Computed values

With GGA-PBEsol, we obtain for PtRu5Al6 [Cmmm] a ΔHf of -0.75 eV atom⁻¹.